DFT results

Crystal & Space group & Functional & Result \\
\hline
LaLi₂As₂ & P3̄m1 & r²SCAN & ρ_calc 4.32 g/cm^3; energy relative to competing phases 149 meV per atom; cohesive energy 3.61 eV/atom; DOS at the Fermi level 0.76 per eV per atom \\
Ba3Ir2H12 & P-3m1 & r2SCAN+rVV10 & volume 13.3 Å^3/atom \\
HfPtSn & F-43m & r²SCAN & high-frequency dielectric constant 14.74; wavenumber of the lowest optical phonon at the Γ point 153 cm-1; highest phonon frequency 187 cm-1 \\
Al₂O₆C₄ & C2/m & r2SCAN, of the electrons alone, at long wavelengths & optical birefringence 0.386; refractive index 1.742 \\
GeH (germanium monohydride) & P6₃mc & r2SCAN+D4 & ρ_calc 3.55 g/cm^3 \\
GaMo₈Hf & R3̄m & r²SCAN & theoretical E_gap 0.00 eV \\
InHgNb₆ & Pm3̄ & PBEsol & total magnetic moment per atom 0.00 μB per atom \\
matlockite-type bismuth(III) oxyiodide & - & r2SCAN, of the electrons alone, at long wavelengths & refractive index 2.618; optical birefringence 0.464 \\
CoMgGe & Pnma & r²SCAN & Fermi velocity (RMS average) 3.30 10⁵ m/s \\
InCdMg₆ & P6̄m2 & r²SCAN & theoretical E_gap 0.00 eV \\
ZnCr2Se4 & Fd-3m & r2SCAN+rVV10 & E_form -0.86 eV/atom \\
Li₂MgGeO₄ (lithium magnesium germanate) & Pmn2₁ & r2SCAN, of the electrons alone, at long wavelengths & refractive index 1.675; optical birefringence 0.032 \\
Pb₂SiSe₄ & Pnma & r2SCAN, of the electrons alone, at long wavelengths & optical birefringence 0.214; refractive index 3.046 \\
TlCdLi₂ & Fm3̄m & PBEsol with the coupling to phonons & linear specific heat coefficient 4.46 mJ/(mol K²) \\
Ag₂Tl₂SiS₄ & Ibam & r2SCAN+rVV10 & total magnetic moment per atom 0.00 μB per atom \\
InHgNb₄Ti₂ & P4/mmm & r²SCAN & total magnetic moment per atom 0.00 μB per atom \\